Simulation summary

| formula | space group | system | functional | Co nearest-neighbour distance at the dislocation core [angstrom] | Löwdin charge on Co at the dislocation core [e] | Hirshfeld magnetic moment of Co at the dislocation core [Bohr magnetons] | lowest-energy site to core center distance [angstrom] | excess Voronoi volume of its most stable site in the clean dislocation core [%] |
|---|---|---|---|---|---|---|---|---|
| Ag | Fm-3m | Co on Ag's site at the 1/2⟨110⟩ edge dislocation, Burgers vector 1/2⟨110⟩, line along ⟨112⟩, glide plane (111), one defect per 9.9 Å of line | GGA-PBEsol | 2.65 | 0.12 | 1.63 | 5.5 | -2.0 |